Calculated properties

[HSE06 on r2SCAN geometries] amorphous InGaZnO4 of low density (5.24 g/cm³), O atom (bonded to 2 In and 2 Zn; 3.54 Å from the defect) at interstitial H (charge -1; as a hydroxyl; nearest metals Zn at 2.4 Å, In at 2.7 Å, Zn at 2.8 Å, In at 2.9 Å and In at 2.9 Å) (remark: such values missed their lab check; a learned potential made the glass; it may ionize in a larger cell; metals trap two of the electrons, and in HSE06 such forms are almost never as stable as charge +1; the sign means little, as η is near 1): quadrupole coupling C_Q of ¹⁷O = 1.84 MHz